Computed values

| formula | space group | system | functional | remark | result | experimental value |
|---|---|---|---|---|---|---|
| Sc-Ru-Al compound ScRuAl5 | P4/mmm | - | GGA-PBEsol | without LO-TO splitting | maximum zone-center phonon frequency (no LO-TO splitting) 372 cm^-1 | - |
| Ga4Al4AsPSb6 | Cm | - | r²SCAN | - | shortest Sb–neighbor distance in the first coordination shell 2.626 Å; distance from antimony to the furthest atom in its first coordination sphere 2.680 Å | - |
| Zr-Fe-Au compound Zr3Fe2Au | P4/mmm | - | GGA-PBEsol | - | volume per atom 16.6 A^3/atom | - |
| Ti3Co3Ge2Si | P-62m | - | GGA-PBEsol | - | density of states N(E) averaged over approximately EF ± 0.2 eV 0.845 states/eV per atom; spin polarization P close to the Fermi level 3.19 %; largest single-site spin moment (m_max) 0.090 μB | - |
| Y3TaO7 | Cmcm | -3% biaxial strain in the (010) plane | r²SCAN | - | lattice constant a 7.187 Å; unit-cell edge length b 10.72 Å; lattice constant c 7.247 Å; ρ_calc 6.657 g/cm^3; mean nearest-neighbour (NN) spacing 2.074 Å; shortest Ta–neighbor distance in the first coordination shell 1.964 Å | - |
| B2 cobalt monoaluminide | - | - | vdW-DF-cx | - | density of states N(E) averaged over approximately EF ± 0.2 eV 0.471 states/eV per atom; mean carrier speed at the Fermi energy 2.797 10⁵ m/s; isotropic shear modulus μ (Hill approximation) 116.3 GPa; modulus of elasticity (Hill average) 289.8 GPa; C11 296.4 GPa; C12 136.8 GPa | Young's modulus 300 GPa |
| silver thioaluminate | P4_2/m | - | PET-MAD-S 1.6 (machine-learned potential) | - | C44 2.37 GPa; Hill-averaged Poisson ratio 0.243; longitudinal wave velocity of the polycrystalline aggregate 2.457 km/s; polycrystalline transverse sound velocity 1.432 km/s; ΘD (elastic) 156.8 K | - |
| Hf-Al-Pd compound HfAlPd6 | P4/mmm | - | HSE03 | - | computed band gap Eg 0.00 eV | - |
| Ti-Co-Cu compound Ti3Co2Cu | P-3m1 | - | GGA-PBEsol | - | density of states N(E) averaged over approximately EF ± 0.2 eV 1.086 states/eV per atom; spin polarization P close to the Fermi level 16.45 %; largest single-site spin moment (m_max) 0.476 μB | - |
| Ga7P4Sb3 | R3m | -1.5% biaxial strain in the (11-20) plane | r²SCAN | - | elastic strain energy 5.087 meV atom⁻¹; direction-averaged in-plane stress σip (positive for tension) -2.292 GPa | - |
| Hf-Rh-Sn compound Hf6RhSn2 | P-62m | - | r²SCAN | - | density of states N(E) averaged over approximately EF ± 0.2 eV 0.680 states/eV per atom | - |
| ordered GeSe0.6Te0.4 | R-3m | - | GGA-PBEsol | - | volume per atom 23.1 A^3/atom | - |
| zinc tin trioxide | R32 | - | PBEsol+D3(BJ) | - | bulk modulus B0 173 GPa | - |
| Hf-Nb-Mo compound Hf2NbMo3 | R-3m | biaxial ε∥ = -1%, (0001) plane | r²SCAN | - | density of states N(E) averaged over approximately EF ± 0.2 eV 0.558 states/eV per atom; elastic strain energy 3.841 meV atom⁻¹; direction-averaged in-plane stress σip (positive for tension) -3.285 GPa | - |
| indium bismuth selenide In2Bi2Se5 | P-3m1 | - | rev-vdW-DF2 | - | volume per atom 27.4 A^3/atom | - |
| Cr-Ir compound CrIr3 | Pm-3m | - | r²SCAN | - | lattice constant a 3.806 Å; ρ_calc 18.94 g/cm^3; mean nearest-neighbour (NN) spacing 2.691 Å; shortest Ir–neighbor distance in the first coordination shell 2.691 Å; distance from iridium to the furthest atom in its first coordination sphere 2.691 Å | a = 3.801 Å (α', ordered Cu3Au type) |